First-principles data

According to LDA, wurtzite AlN with Zn on 16.7% of the cation sites and Zr on 16.7% of the cation sites ((0001) film at -2% biaxial strain, one quasi-random Al32Zn8Zr8N48 cell, uniform polarization reversal through the layered hexagonal structure) (remark: the same calculation in r2SCAN+rVV10 missed its lab check; real films switch at far lower fields) has an Ec,int from the path's maximum slope, forward direction of 35.0 MV/cm and an ideal coercive field from the steepest point of the switching energy profile, backward of 34.9 MV/cm.

At the HSE06 level, an O vacancy near the interface of SiO2 on the polar faces of Al0.25Ga0.75N (1.0 Å into the amorphous SiO2 from interface 1, the metal face, (0001), of Al0.25Ga0.75N against SiO2, at a site bonded to 1 Al + 1 Si) (remark: one site in one model; shallow levels aren't counted; includes a wider rearrangement of the stack) shows a stable charge state q at EF = EV (Al0.25Ga0.75N) of 2 e and a q(EF = E_CBM), Al0.25Ga0.75N of 0.00 e.

According to LAK on r²SCAN geometries, an O atom (bonded to 2 Ga and 1 Zn; to 2 Ga and 2 Zn without the defect; 3.25 Å from the defect) at an O vacancy (charge 0; the missing O was bonded to 4 Zn; nearest metals Zn at 1.8 Å, Zn at 1.8 Å, Zn at 1.9 Å, Zn at 3.0 Å and Ga at 3.3 Å) in amorphous GaZnO_x (Ga/Zn = 1/1) (remark: such values missed their lab check; a learned potential made the glass) has a ¹⁷O quadrupolar coupling constant C_Q of 3.12 MHz.

At the r²SCAN molecular dynamics level, the recoil ejection of F from the surface of hydroxylated m-HfO2(-111) (terminal OH: 2.3 nm⁻², bridging OH: 2.3 nm⁻²) with 3.1 nm⁻² F replacing OH (momentum imparted along the outward normal to F lying 1.11 Å below the uppermost atom and held to the surface by 2 F-Hf bonds, 1.31 nm² surface cell at 0 K) (remark: not checked against measurements; the fragment may still share charge with the slab where its flight was stopped; from the kinematics of one elastic head-on hit from behind, so not a sputtering threshold) shows a minimum incident He ion energy to reach the recoil threshold of 14.4 eV, a minimum incident Ne ion energy to reach the recoil threshold of 8.28 eV, a minimum incident Ar ion energy to reach the recoil threshold of 9.46 eV, a minimum incident Kr ion energy to reach the recoil threshold of 13.7 eV, a minimum incident Xe ion energy to reach the recoil threshold of 18.7 eV and an electron energy Ee required to produce the threshold recoil in a head-on elastic collision of 67.2 keV.

At the r2SCAN level, a Zn atom (bonded to 5 O; 2.22 Å from the defect) at an O vacancy with one H 4.3 Å away (charge +1; as H on metal; the missing O was bonded to 3 Ga and 1 Zn; the metals nearest to the vacant site are Ga at 2.1 Å, Zn at 2.2 Å, Ga at 2.4 Å, Ga at 2.5 Å and Ga at 3.1 Å) in a-InGaZnO4 at a low density of 5.53 g/cm³ (remark: not checked against measurements; a learned potential made the glass; the structure isn't a minimum in HSE06; without the cell's charged background, about 0.2 eV higher per unit of positive charge; with the core hole its sign may differ) shows an initial-state chemical shift of the Zn 1s binding energy from its mean in the defect-free film of 0.19 eV and a defect-induced initial-state shift in the Zn 1s binding energy of the same atom of 0.43 eV.

At the HSE06 on r²SCAN geometries level, a Ga atom (bonded to 5 O; to 6 O without the defect; 3.30 Å from the defect) at an O vacancy (charge 0; the missing O was bonded to 3 Ga; nearest metals Ga at 1.4 Å, Ga at 1.6 Å, Ga at 2.6 Å, Ga at 3.3 Å and Ga at 3.3 Å) in amorphous GaZnO_x (Ga/Zn = 5/1) (remark: such values missed their lab check; a learned potential made the glass; includes a lasting rearrangement of the glass; the sign means little, as η is near 1) shows a ⁷¹Ga C_Q of 22.0 MHz.

At the TASK level, V_Si near the SiO2/Si0.75Ge0.25(110) interface (Si0.75Ge0.25 pseudomorphic to Si) (6.7 Å from interface 1 on the Si0.75Ge0.25 side, at a site with 2 Ge and 2 Si nearest neighbours) (remark: one site in one model; one charge is only metastable; the same calculation in HSE06 missed its lab check) shows a (+1/0) charge transition level above the VBM of Si0.75Ge0.25 of -0.50 eV and a (-2/-3) charge transition level above the VBM of Si0.75Ge0.25 of 1.24 eV.

According to HSE06-D3(BJ) on r²SCAN+rVV10 geometries, a bilayer of GaSe-type GaInSe2 (Se-Ga-In-Se from the bottom) on ZrSe2 in AbC BaaB stacking (sites lettered from the bottom, anions in capitals, strained to a common lattice) (remark: not checked against measurements; sensitive to the layer spacing, which this method didn't relax) has an energy relative to AbC AccA stacking of 17.06 meV per unit cell.

According to BEEF-vdW on rev-vdW-DF2 geometries, an ordered monolayer of the silanetriol C11H26O3Si (O-H* + R-Si(OH)3 → O-Si(OH)2R* + H2O, R = undecyl) on 4H-SiC(0001) with one OH on every top-layer Si atom (4.07 × 10¹⁴ molecules/cm², 1 per cell) (remark: this kind of calculation missed its lab check; on the hexagonally stacked one of this polytype's two terraces; such changes were mostly too negative; the silanes aren't cross-linked; the uncoated slab has two close forms, which differ in work function) has a work function shift ΔΦ on coating (vacuum-level step, excluding band bending) of 0.73 eV.

According to r²SCAN+rVV10, Mg/Nb co-doped tetragonal HfO2 (P42/nmc) with 3.12% Mg and 6.25% Nb on the cation sites (zero stress, one Hf29Nb2MgO64 special quasirandom structure (SQS)) (remark: not checked against measurements; the cell is held, and may deform if free) has an average ion-clamped dielectric constant ε∞ of 4.80.

According to r2SCAN, Sr substituting for La next to the O vacancy in hexagonal La2O3 [#164] (-1 charge state, on the 6-fold coordinated O site (O–La = 2.73 Å)) (remark: such values missed their lab check) has an O 1s ΔBE (initial state, defective minus perfect crystal, 2-atom average at 2.5 Å from the defect center) of -0.29 eV, an O 1s EB(defective) − EB(pristine) in the initial-state picture for an atom 3.1 Å from the defect centre of -0.08 eV, an O 1s ΔBE (initial state, defective minus perfect crystal, 2-atom average at 3.2 Å from the defect center) of -0.18 eV, an O 1s EB(defective) − EB(pristine) in the initial-state picture for an atom 3.5 Å from the defect centre of -0.27 eV, an O 1s EB(defective) − EB(pristine) in the initial-state picture for an atom 3.7 Å from the defect centre of -0.11 eV and an O 1s EB(defective) − EB(pristine) in the initial-state picture for an atom 3.8 Å from the defect centre of -0.27 eV.

At the r²SCAN+rVV10 level, the etch step (*O)2Si(OH)2 + H2O(g) → (*O)Si(OH)3 + *OH (H2O breaking the Si-O back bond, with a neighbouring group of the surface as the proton's relay; once the site has reacted with 1 H2O) on α-quartz SiO2 (10-10) slab, vicinal silanol coverage 7.6 nm⁻² (periodic slab with a lateral area of 1.31 nm²) shows a Δμz per cell (surface with adsorbed products − initial surface, z pointing out of the surface) of 0.10 e Å.

At the r2SCAN level, Cl migration by the interstitial mechanism in RuTi [Pm-3m] (at the highest saddle for diffusion in three dimensions, Cl next to 3 Ru and 2 Ti) shows a shortest Cl-Ru interatomic distance of 2.11 Å, a shortest Cl-Ti interatomic distance of 2.13 Å, a separation of the chlorine atom from the closest ideal Cl-neighboring ruthenium lattice site of 1.51 Å and a Cl jump distance of 2.17 Å.

At the HSE06 level, an N dangling bond backed by two Si, with the N replaced by S, near the interface of Si3N4 on polar GaN (Si3N4/GaN interface #2 (N-polar, (000-1)), 2.5 Å on the amorphous Si3N4 side) (remark: one site in one model) shows a net spin moment, q = +1 of 1 μB, a nearest-neighbour distance of the S atom (S–Si), q = +1 of 2.079 Å, a partial charge of the sulfur atom from intrinsic atomic orbitals, charge state +1 of -0.30 e and a highest Hirshfeld atomic spin density, on S, q = +1 of 0.55 μB.

At the binary-encounter-Bethe (BEB) theory on G0W0 levels//ωB97X-D3(BJ) level, gaseous Mo(OMe)3 (name: trimethoxomolybdenum) (remark: not checked against measurements) shows a total ionisation cross section σ_ion for 50 eV electrons of 19.2 Å², a total ionisation cross section σ_ion for 70 eV electrons of 20.6 Å², a total ionisation cross section σ_ion for 100 eV electrons of 20.4 Å², a total ionisation cross section σ_ion for 200 eV electrons of 16.6 Å², a total ionisation cross section σ_ion for 500 eV electrons of 10.0 Å² and a total ionisation cross section σ_ion for 1000 eV electrons of 6.12 Å².

At the LAK on r²SCAN geometries level, a Zn atom (bonded to 4 O; 2.08 Å from the defect) at an O vacancy (charge 0; the missing O was bonded to 2 In and 2 Zn; nearest metals In at 1.7 Å, In at 2.0 Å, Zn at 2.1 Å, Zn at 2.5 Å and In at 3.6 Å) in amorphous InZnO_x (In/Zn = 1/1) (remark: such values missed their lab check; a learned potential made the glass) shows a C_Q(⁶⁷Zn) of 26.4 MHz.

According to r2SCAN, OSi2≡Si• centre near the SiO2 interface on Si(001) (model 3) (0.7 Å into the Si from interface 2, total charge 0, reaction: Si-H + HF → Si-F + H2) (remark: one path at one site in one model; an end point may not be fully relaxed; the path dips below its end; the products have a lower arrangement; not checked against measurements) has an E_final − [E(isolated neutral passivated site) + E(HF, gas)] of -0.24 eV.

At the unimolecular rate theory on r²SCAN-D4//PBE0-D3(BJ) level, gaseous Ni(CH2CHCH2)Cp (N2 bath gas at 100 Pa, reactant at 10 Pa) (remark: the same calculation in ωB97M-V missed its lab check on main-group rates; the fastest channel needs a change of spin, so may be far slower) shows a log₁₀ k_uni,tot (s⁻¹), upper bound for one-step decomposition at T = 100 °C of -20.3, a log₁₀ k_uni,tot (s⁻¹), upper bound for one-step decomposition at T = 200 °C of -11.7, a log₁₀ k_uni,tot (s⁻¹), upper bound for one-step decomposition at T = 300 °C of -6.1 and a log₁₀ k_uni,tot (s⁻¹), upper bound for one-step decomposition at T = 400 °C of -2.2.

At the HSE06 level, B substituting for Ga next to Fe substituting for Ga in wurtzite GaN [#186] (charge 0, spin 5/2, about C1 symmetry, nucleus: Ga with 4 N at 1.95 to 1.96 Å, 3.24 Å from the atom with the most spin) (remark: the isotropic part lacks core polarization) shows an isotropic hyperfine parameter a(⁶⁹Ga) of 5.77 MHz and an anisotropic part (A∥ − a_iso)/2 of the ⁶⁹Ga hyperfine interaction of 0.94 MHz.

According to transition-state theory on ωB97M-V//r²SCAN+rVV10, the reaction HfCl4 → HfCl3* + Cl* (dissociative adsorption) on clean (001) facet of monoclinic WO3 (1.08 nm² slab cell) (remark: r2SCAN+rVV10 missed its lab check on barriers; the saddle may be that of another motion) has a log10 k_ads→TS (k in s⁻¹) at 100 °C of 6.1, a log10 k_ads→TS (k in s⁻¹) at 200 °C of 7.4, a log10 k_ads→TS (k in s⁻¹) at 300 °C of 8.2 and a log10 k_ads→TS (k in s⁻¹) at 400 °C of 8.8.

At the HISS level, Tc substituting for Ti in rutile TiO2 [#136] (total magnetic moment 3 μB for q = 0 and 2 μB for q = -1) (remark: a lower electronic state was found; depends on the cell's size; the host also self-traps holes; such values missed their lab check) shows a vertical photoluminescence energy for hole capture at charge -1 of 2.56 eV.

At the CCSD(T)//ωB97X-D3(BJ) (ωB97X-V for some structures) level, WOF4 + Si2H6 → W(SiH3O)(SiH3)F4 (addition, gas phase) (remark: not checked against measurements; its basis overbinds saddles with such heavy atoms, so the barrier is probably too low) shows an enthalpy of activation at 298 K (singlet pathway, from separated reactants) of 167.6 kJ mol⁻¹.

According to LAK on r²SCAN geometries, an O atom (bonded to 1 In, 1 Ga and 1 Zn; 3.24 Å from the defect) at an O vacancy holding one H (charge -1; as H on metal; the missing O was bonded to 3 In and 1 Zn; nearest metals In at 1.9 Å, Zn at 2.2 Å, In at 2.3 Å, In at 2.5 Å and Ga at 3.2 Å) in non-crystalline In–Ga–Zn oxide with [In]:[Ga]:[Zn] = 4:1:1 (remark: such values missed their lab check; a learned potential made the glass; it may ionize in a larger cell; metals trap two of the electrons, and in HSE06 such forms are almost never as stable as charge +1) has a ¹⁷O quadrupolar coupling constant C_Q of 4.78 MHz.

At the r2SCAN level, interstitial C near the interface of nitrided SiO2 on the polar faces of 4H-SiC (5.6 Å into the amorphous SiO2 from interface 2, the C face, (000-1), of 4H-SiC against nitrided SiO2, bonded to 2 O + 1 Si at charge +2, bonded to 1 O + 2 Si at charge -2) (remark: one site in one model; includes a wider rearrangement of the stack; its rebonding leaves an atom further out short of a bond; involves a charge that breaks a bond of the interface's own; the defect moves or rebonds away from this site; not converged with the cell's size; the same calculation in HSE06 missed its lab check) shows an ε(0/-1) − E_VBM, 4H-SiC of 1.93 eV and an ε(-1/-2) − E_VBM, 4H-SiC of 2.56 eV.

According to HSE06 on r²SCAN geometries, an In atom (bonded to 5 O and 1 H; to 6 O without the defect; 1.96 Å from the defect) at interstitial H (charge -1; as H on metal; nearest metals In at 1.8 Å, In at 2.0 Å, Zn at 2.9 Å, Zn at 3.1 Å and In at 3.4 Å) in amorphous InZnO_x (In/Zn = 2/1) (remark: such values missed their lab check, which had only other elements; a learned potential made the glass; usually not the lowest form at this charge) has a ¹¹⁵In NMR quadrupolar coupling parameter C_Q of -126 MHz.

According to HSE06, Hf substituting for Al next to N substituting for O in θ-Al2O3 [#12] (charge -1, spin 1/2, on the Al site with 6 O at a mean 1.93 Å and the O site with 4 Al at a mean 1.93 Å, about Cs symmetry, nucleus: Al with 6 O at 1.83 to 2.02 Å, 4.44 Å from the atom with the most spin) has a ²⁷Al quadrupolar coupling constant of -5.12 MHz, a η of 0.89, a Voronoi spin population of the atom of 0.008 electrons, a s-projected spin magnetization within the atom's PAW sphere of 0.004 electrons, a p contribution to the site's PAW-sphere spin magnetisation of 0.003 electrons and an atomic d spin population ρd (PAW sphere) of 0.001 electrons.

According to RPBE on r²SCAN geometries, an additional hafnium atom in the amorphous Ru50Ti50 matrix (largest interstitial voids as initial sites, relaxed, arithmetic mean over sites) (remark: not checked against measurements; a learned potential made the glass) has an insertion energy relative to bulk Hf of -0.34 eV and a transition-state solution energy for the easiest hop, relative to bulk hafnium of 0.84 eV.

At the r²SCAN+rVV10 level, one F atom on free-standing graphene with a six-atom hole (one ring) whose 6 rim atoms each carry one F (remark: r2SCAN+rVV10 missed the one such barrier measured; the atom probably desorbs more easily than it passes; changing places with one of the sheet's atoms may be far easier; changing places with one of the sheet's atoms is probably far easier) shows an energy barrier from its landing spot through the sheet to the opposite side of 2.82 eV.

According to RPBE on r²SCAN geometries, In migration by the vacancy mechanism in WC [P-6m2] (on C's site, paired with a vacancy of C) (remark: the same calculation in r2SCAN missed its lab check; an upper bound) has an Ea for diffusion at constant cv of 2.58 eV.

At the r2SCAN level, O substituting for F next to a F self-interstitial in CaF2 [#225] (charge -1, C3v symmetry, local vibrational mode: the highest of 3, shared by the defect's O and F) shows a harmonic ¹⁶O → ¹⁸O isotope shift for the defect O atom of -16.9 cm-1 and an isotope shift of the harmonic wavenumber (⁴⁴Ca in place of ⁴⁰Ca at a Ca 2.32 Å from the defect's O) of -0.5 cm-1.

At the r2SCAN level, an additional cobalt atom in the amorphous HfAl2O5 matrix (net charge +2, mean of per-cell minimum-energy sites) (remark: this method missed its lab check; a learned potential made the glass) shows a first-neighbour distance of the Co atom of 1.92 Å.

According to LAK on r²SCAN+rVV10 geometries, Br-doped 2H-MoTe2 (P63/mmc) with 1% of Te sites substituted (2.6×10²⁰ cm⁻³) (3D bulk layered phase, charge-neutral ordered dopants, undoped r2SCAN+rVV10 cell, dopant site with only a mirror plane (m), no spin-orbit) (remark: not checked against measurements; another form is close in energy, and other methods may prefer it) has a majority-spin energy shift due to doping of the lowest-lying state of the split conduction band bottom of -0.011 eV, a spectral weight of the lowest CBM-derived majority-spin level of 82 %, a ΔE on doping (2nd-lowest sublevel of the split CB edge, majority spin) of 0.069 eV and a w2 of the split conduction band minimum (majority spin) of 12 %.